DFT results

With r2SCAN, we obtain for MgTi₃N (Pm3̄m) an electron-phonon coupling constant λ of 0.343 and an electrons' mean free path at 300 K of 4.121 nm. With r2SCAN, we obtain for ZrNbTi2Si4 (Pm) an electron-phonon coupling constant λ of 0.365 and an electrons' mean free path at 300 K of 5.949 nm. With PBEsol, we obtain for OsO2 (P42/mnm) (+1.8% shear strain between [110] and [001]) an electron-phonon coupling constant λ of 0.510 and an electrons' mean free path at 300 K of 6.537 nm. Calculations on delta-YH2 (Fm-3m) with r2SCAN yield an electron-phonon coupling constant λ of 0.307 and an electrons' mean free path at 300 K of 9.386 nm. With PBEsol, we obtain for Y2CuAu (Fm-3m) (on the lattice of Y2CuGa) an electron-phonon coupling constant λ of 0.447 and an electrons' mean free path at 300 K of 5.537 nm. With r2SCAN, we obtain for MgTiZnGa (Pmmm) an electron-phonon coupling constant λ of 0.194 and an electrons' mean free path at 300 K of 11.43 nm. With r2SCAN, we obtain for Y₂PdNiAl₄ (Amm2) (keeping the Y₂PdAuAl₄ lattice) an electron-phonon coupling constant λ of 0.407 and an electrons' mean free path at 300 K of 5.876 nm. With PBEsol, we obtain for W2Nb (Cmmm) (on the lattice of W2Mo) an electron-phonon coupling constant λ of 0.204 and an electrons' mean free path at 300 K of 23.93 nm. With r2SCAN, we obtain for TaV₂Ru (F4̄3m) an electron-phonon coupling constant λ of 0.263 and an electrons' mean free path at 300 K of 10.51 nm. With r2SCAN, we obtain for Be₅Zn (F4̄3m) an electron-phonon coupling constant λ of 0.284 and an electrons' mean free path at 300 K of 19.36 nm. Calculations on WMo₂ (Cmcm) with PBEsol yield an electron-phonon coupling constant λ of 0.364 and an electrons' mean free path at 300 K of 13.81 nm. With r2SCAN, we obtain for Nb₂Ti₂CN (Pm) (keeping the Hf₂Ti₂CN lattice) an electron-phonon coupling constant λ of 0.524 and an electrons' mean free path at 300 K of 3.159 nm. With r2SCAN, we obtain for Mg2RuZn (Imm2) an electron-phonon coupling constant λ of 0.375 and an electrons' mean free path at 300 K of 7.043 nm. With PBEsol, we obtain for L13 Pt₃Cu an electron-phonon coupling constant λ of 0.257 and an electrons' mean free path at 300 K of 11.73 nm. With r2SCAN, we obtain for Nb₂MoIr (Fm3̄m) an electron-phonon coupling constant λ of 1.551 and an electrons' mean free path at 300 K of 2.153 nm. With r2SCAN, we obtain for AuTe2S (Cm) (remark: doubtful) an electron-phonon coupling constant λ of 0.682.